Simulation summary

A Sn-for-Mg substitution (Sn_Mg) in MgO (charge +1, spin 1/2, about Oh symmetry, nucleus: Mg with 6 O at 2.09 to 2.11 Å, 5.96 Å from the atom with the most spin, mean of 12 alike) was studied in DD-PBE0 on HSE06 geometries (remark: this charge is never the stable one), where its ²⁵Mg quadrupolar coupling constant CQ equals 0.19 MHz and its local spin population from Voronoi analysis equals 0.001 electrons.